DFT results

At the MACE-MPA-0+D3(BJ) (machine-learned potential) level, sodium chromium oxide (space group C2/m) (shear strain of +2.25% between the [010] and [001] directions) shows a strain energy per atom of 1.043 meV per atom and a shear stress τ of 1.399 GPa.

According to DFT-PBEsol, MoSiC2 (space group P3m1) (ε_biax = +1% in the (10-10) plane) has a mean magnitude of the group velocity on the Fermi surface of 3.633 10⁵ m/s, a strain energy per atom of 3.143 meV per atom and an average in-plane stress (tensile positive) of 4.327 GPa.

At the PET-OMat-S (machine-learned potential) level, ZrSiH3 (space group Cmcm) shows an average volume per atom of 10 Å³/atom.

At the DFT (LDA) level, Ge7C (space group Pmn2_1) shows a heat of formation of 0.3 eV/atom.